Calculated properties

N substituting for O near the a-HfO₂/a-InGaZn₄O₇ interface, 0.7 Å from interface 2 in a-HfO₂, coordinated by 3 Hf
functional: DFT-HSE06
remark: one site in one model; includes a wider rearrangement of the stack; not converged with the cell's size; its depth differs with its charge; this method missed its lab check
effective Hubbard correlation energy U of the defect at charge +2: -0.14 eV

Al(001)/P4mm-PbTiO₃(001)/Al(001) junction in short circuit, 16 cation planes thick, ending in TiO₂ below and PbO above, fcc Al strained to fit the film, abrupt single-domain model, polarized toward the top interface
functional: r²SCAN+rVV10
remark: not checked against measurements
mid-film ε⊥ (vs. bulk clamped to the film's in-plane lattice): 1.1 %
bulk ⟨Δz⟩ (mean out-of-plane polar cation–anion offset): 0.41 Å

In-Ga-Zn oxide (amorphous, 2:3:1 metal atomic ratio), Ga atom (bonded to 5 O at 1.85 to 1.99 Å), pristine, quenched model 4
functional: LAK on r²SCAN geometries
remark: such values missed their lab check; a learned potential made the glass; the sign means little, as η is near 1
gallium-71 quadrupolar coupling C_Q: -7.1 MHz

MgO (space group Fm-3m), B on Mg's site next to Na on Mg's site, charge +1, spin 1/2, about C1 symmetry, nucleus: Mg with 6 O at 2.02 to 2.12 Å, 2.11 Å from the atom with the most spin
functional: DFT-HSE06
remark: the sign means little, as η is near 1
²⁵Mg nuclear quadrupole coupling constant: 3.03 MHz
EFG asymmetry (Vxx − Vyy)/Vzz: 0.93